DFT results

PbSnGeTe₃ [Cm] | r2SCAN+rVV10 | mean atomic volume 31.4 Å^3/atom
CsScSe₂ [R-3m], temperature: 300, bands: hse06, carriers: electrons, doping: 19 | strained cells' levels (r2SCAN, without spin-orbit coupling) | electron deformation potential 2.3 eV